[r2SCAN-D4//ωB97X-D3(BJ)] the gas-phase dissociative electron attachment e⁻ + Pd(acac)2 → Pd(acac)⁻ + acac, acac: acetylacetonato (remark: not checked against measurements): 0 K thermochemical limit for the reaction = 3.19 eV
[scalar-relativistic CCSD(T)] neutral Be atom interacting with a neutral W atom in vacuum, lowest electronic state found, relative to the separate atoms (remark: not checked against measurements; lacks spin-orbit coupling, which matters here): interaction energy at a separation of 1.3 Å = 10.14 eV, interaction energy at a separation of 1.4 Å = 6.669 eV, interaction energy at a separation of 1.5 Å = 4.345 eV, interaction energy at a separation of 1.6 Å = 2.786 eV, interaction energy at a separation of 1.8 Å = 0.673 eV, interaction energy at a separation of 2 Å = -0.662 eV
[r2SCAN-D4//ωB97X-D3(BJ)] dissociative electron attachment to gas-phase GeFCl yielding Cl⁻ and GeF (remark: not checked against measurements): 0 K thermochemical limit for the reaction = 0.71 eV
[RPBE//rev-vdW-DF2] H-H bond scission in adsorbed H2 to give 2 H* on Mo(110) precovered by 10.7 F nm⁻², 1.12 nm² cell (remark: the layer has a lower arrangement that the search missed): ETS − E(separately adsorbed products) = 1.26 eV, saddle-point energy with respect to the gaseous reactant = 0.24 eV, transition-state destabilization relative to the clean surface, both energies referenced to the gas (positive = less stable) = 0.37 eV
[PBEsol ΔSCF on HSE06 geometries] amorphous Al2O3/amorphous InGaZn4O7 heterostructure, In atom (bonded to 6 O at 2.15 to 2.49 Å; 3.1 Å from the defect's centre; 0.7 Å into the amorphous InGaZn4O7 from the interface) at an O vacancy with added 2 F (charge 0; 0.9 Å into the amorphous Al2O3 from the interface) in a stack (remark: atoms' shifts narrowly missed their lab check; one small model of the interface): In 3d chemical shift relative to the same atom in the absence of the defect = 0.19 eV, initial-state In 3d binding energy shift relative to the same atom in the defect-free structure = 0.22 eV, final-state contribution to the In 3d core-level shift relative to the same atom without the defect = -0.03 eV
[r2SCAN] W(110)/a-SiO2/W(110) MIM stack with an additional O areal density of 1.8 nm⁻², interface 2 (remark: one small model of the interface): area-normalized count of W–O bonds linking electrode and oxide = 15.0 per nm², average W-O bond length across the metal gate/oxide interface = 2.16 angstrom, area-normalized count of W–Si bonds linking electrode and oxide = 2.6 per nm², average W-Si bond length across the metal gate/oxide interface = 2.59 angstrom
[HISS] Si dangling bond (backed by two N and one O) with added Cl near the interface of Si4O5N2 on Si(001), 4.1 Å into the amorphous Si4O5N2 from interface 1 (remark: one site in one model; the site was built around H, so may be tight; a lower structure may be missing; not checked against measurements): E(products) − E(reactants) for passivation by atom exchange with molecular Cl2, with εF at silicon midgap = -1.24 eV, passivation reaction energy ΔEr (products minus reactants, HCl source, 1/2 H2 by-product, EF at mid-gap of Si) = -0.22 eV
[ωB97M-V//ωB97X-D3(BJ)] gaseous RhMeCl⁺, triplet, cation of: chloro(methyl)rhodium (remark: the singlet is spin-contaminated, so the true gap is probably about twice this): ΔE(triplet → singlet) excluding zero-point energy = 0.26 eV
[rev-vdW-DF2//r2SCAN+rVV10] a-SiO2 (4.1 OH/nm²), reaction O-H* + MoOF4 → O-MoOF3* + HF at a full inhibitor layer of bis(dimethylamino)dimethylsilane (bound by SiMe2(NMe2)2 + H* → SiC4H12N* + C2H7N; 2.1 per nm²), less one molecule per cell,, 1.45 nm² cell (remark: not checked against measurements; one patch of a glass that a learned potential made; the reference layer relaxed to a lower form; the slab has a lower form): saddle-point energy relative to the isolated reactants = 0.15 eV, increase in TS energy caused by the inhibitor, relative to the uninhibited surface, each at its best site = 0.59 eV, reaction energy from the separated reactants to the adsorbed products = -0.11 eV, energy of the separated products relative to the separated reactants = 0.34 eV
[PBEsol] extra O atom at an interstitial site in an Ru(0001)/a-HfO2/Ru(0001) sandwich, 2.2 Å from the electrode's outer plane at interface 1, 10.5×10¹³ per cm² (remark: one site in one model): electrons donated by the defect to the electrode (Bader) = -0.87, oxygen Bader charge = -1.24 e
[r2SCAN+rVV10//rev-vdW-DF2] SiCl adsorbed on Co/Si-terminated CoSi(100) precovered with 10.2 O per nm², 1.17 nm² cell (remark: the same calculation in rev-vdW-DF2 missed its lab check on clean surfaces; the surface itself rearranges; the energy of spin polarization is rev-vdW-DF2's; the layer rearranges into a lower form than its reference; an adsorbed state may be short-lived; the layer has a lower arrangement that the search missed; may include a further rebuilding of the surface; the slab's lower magnetic state isn't used): formation energy taking SiH4(g), HCl(g) and H2(g) as reference states = -1.96 eV, adsorption energy difference from the bare surface (positive if weaker) = -0.44 eV
[r2SCAN+rVV10] amorphous SiOCN with 11% H (modelled as Si40O40N18C10H14), reaction Si-C + NH3 → Si-NH2 + H-C of one molecule with one Si-C bond, at one 1.98 Å bond picked for a low transition state and for a low product, with the attacked Si bonded to 2 O, 1 N and 1 C, and the leaving C to 2 H and 2 Si at angles of 97°, 109° and 140° to the bond, with the molecule beside it, before it reacts (remark: the glass is a bond-switching model; other bonds change too): Si–C distance (attacked atom to leaving atom) = 2.00 angstrom, separation between the Si under attack and the incoming molecule's N = 3.14 angstrom, distance between the N of the molecule and the transferred H = 1.02 angstrom, distance of the transferred hydrogen atom from the leaving carbon atom = 2.82 angstrom
[ωB97M-V without VV10//ωB97X-D3(BJ)] gaseous Al(O)H, name: hydridooxoaluminium (remark: not checked against measurements): average static electronic dipole polarizability = 4.92 Å³
[HSE06 on r2SCAN geometries] In2O3 in the amorphous state, In atom (bonded to 5 O; 3.97 Å from the defect) at an O vacancy (charge 0; the missing O was bonded to 3 In; nearest metals In at 1.7 Å, In at 2.1 Å, In at 2.3 Å, In at 3.3 Å and In at 4.0 Å) (remark: such values missed their lab check, which had only other elements; a learned potential made the glass; the structure isn't a minimum in HSE06; it may ionize in a larger cell): ¹¹⁵In quadrupolar coupling constant C_Q = -104 MHz
[r2SCAN] alpha-Al2O3 (R-3c), interstitial Mo (remark: the spin is unsure; a lower state may be missing; the guest may have taken a host atom's site): number of unpaired electrons (q = +5) = 1, number of unpaired electrons (q = +4) = 2, number of unpaired electrons (q = +3) = 3, local magnetic moment on the Mo atom in charge state +5, within its PAW sphere = 0.84 μB, local magnetic moment on the Mo atom in charge state +4, within its PAW sphere = 1.68 μB, local magnetic moment on the Mo atom in charge state +3, within its PAW sphere = 2.52 μB
[transition-state theory on optB88-vdW//r2SCAN+rVV10] pristine TiN(100), reaction imidazole → C3H3N2* + H* (by C-H scission, on the surface's metal atoms), 1.16 nm² cell, gas at 10 Pa (remark: r2SCAN+rVV10 missed its lab check on sticking probabilities; assumes that the H is carried off; its electronic state is in doubt): log10 of net reaction events per site per second at 150 °C, disregarding competing reactions = 0.5, log10 of net reaction events per site per second at 250 °C, disregarding competing reactions = 0.5, log10 of net reaction events per site per second at 350 °C, disregarding competing reactions = 0.5, log10 of net reaction events per site per second at 450 °C, disregarding competing reactions = 0.4